First-principles data

crystal, case, theory, remark, molecular adsorption energy (negative if bound) [eV]
clean (0001) surface of ruthenium, "bis(ethylcyclopentadienyl)ruthenium adsorbed on a full inhibitor layer of FC6H4NH2 (bound by FC6H4NH2 → C6H5NF* + ½ H2; 2.5 per nm²), less one molecule per cell,, 1.57 nm² cell", optB88-vdW//r2SCAN+rVV10, not checked against measurements, -1.18
amorphous HfO₂ surface with an OH density of 6.7 nm⁻², "tetrakis(dimethylamido)hafnium adsorbed on a full inhibitor layer of butanoic acid (bound by nPrCOOH + OH* → C4H7O2* + H2O; 5.0 per nm²), less one molecule per cell,, 1.19 nm² cell", rev-vdW-DF2//r2SCAN+rVV10, not checked against measurements; one patch of a glass that a learned potential made, -0.72
clean TiN(100) surface, "tricarbonyl(trimethylenemethane)ruthenium adsorbed on a full inhibitor layer of (dimethylamino)dimethyl(octyl)silane (bound by SiMe2(nOct)(NMe2) → SiC12H28N* + ½ H2; 1.1 per nm²), less one molecule per cell,, 1.78 nm² cell", r2SCAN+rVV10, not checked against measurements; its electronic state is in doubt, -1.71
clean (110) surface of tungsten, "H2O adsorbed on a full inhibitor layer of butanethiol (bound by BuSH → C4H9S* + ½ H2; 6.1 per nm²), 1.48 nm² cell", r2SCAN+rVV10, this method missed its lab check on layers' densities and losses; includes a rearrangement of the surface, -0.06
amorphous SiO2 with 4.1 OH per nm², "triisobutylaluminium adsorbed on a full inhibitor layer of (dimethylamino)trimethylsilane (bound by SiMe3(NMe2) + H* → SiC3H9* + C2H7N; 2.8 per nm²), less one molecule per cell,, 1.45 nm² cell", r2SCAN+rVV10, not checked against measurements; one patch of a glass that a learned potential made; the slab has a lower form, -1.08